Computed values

crystal; functional; remark; activation barrier from reactants adsorbed at infinite separation [eV]
reaction CH3N(CH2)CH2CN(CH3)CH3* + O* → CH3N(CH)CH2CN(CH3)CH3* + OH* on the Ni(111) surface; RPBE//rev-vdW-DF2; -; 1.46
reaction C2H5* + O* → CH3CH* + OH* on the Mo(321) surface; r²SCAN+rVV10//rev-vdW-DF2; the same calculation in rev-vdW-DF2 missed its lab check; 1.39
reaction Al(N(CH3)2)* + H* → Al* + HN(CH3)2* on Al-terminated γ-TiAl(110); rev-vdW-DF2; this method missed its lab check; 1.66
reaction CH2CH* + O* → CH2C* + OH* on the Ir(211) surface; rev-vdW-DF2; this method missed its lab check; 1.63
the reaction Ru(CH3)Cl(CO)3* + H* → RuCl(CO)3* + CH4* on Ru(0001); rev-vdW-DF2; "this method missed its lab check; a much lower path may exist"; 1.27
reaction CH3CH(CH)NC(CH3)O* + O* → CH3CH(C)NC(CH3)O* + OH* on the Co(0001) surface; optB88-vdW//rev-vdW-DF2; the same calculation in rev-vdW-DF2 missed its lab check; 1.23
reaction Rh(Cp)* + O* → Rh(cyclo[CCHCHCHCH])* + OH* on Rh(211); RPBE//rev-vdW-DF2; -; 1.27
the reaction TiBr* + H* → Ti* + HBr* on Al-terminated Al3Ti(110); RPBE//rev-vdW-DF2; "the program warned about an electronic state; a lower minimum lies just before the saddle; the saddle is mainly another motion than the bond's breaking"; 2.29
reaction MoH* + H* → Mo* + H2* on Si-terminated tetragonal MoSi2(112); r²SCAN+rVV10//rev-vdW-DF2; "the same calculation in rev-vdW-DF2 missed its lab check; probably too high; only an estimate, as no saddle converged"; 1.13
reaction Si2H6* + Br* → SiH3SiH2* + HBr* on Si-terminated ZrSi2(021) (axes c < a < b); RPBE//rev-vdW-DF2; "a pose with a barely broken bond is lower; probably too high; only an estimate, as no saddle converged"; 0.76
reaction CH3CH2OH* + Br* → CH3CH2O* + HBr* on the W(110) surface; RPBE//rev-vdW-DF2; -; 1.43
the reaction NH2* + O* → NH* + OH* on Al/Rh-terminated RhAl(110); optB88-vdW//rev-vdW-DF2; the same calculation in rev-vdW-DF2 missed its lab check; 1.22